Computed values

La₃ZnO in Imma, no. 74 | r2SCAN+rVV10 | shear modulus 25 GPa | Young's modulus 67 GPa